DFT results

1. ThRhSn in P-62m: r²SCAN mass density 11.12 g/cc, E_compound − E_competing phases -114 meV atom⁻¹, E_coh per atom 5.83 eV atom⁻¹, density of states at the Fermi level 0.22 per eV per atom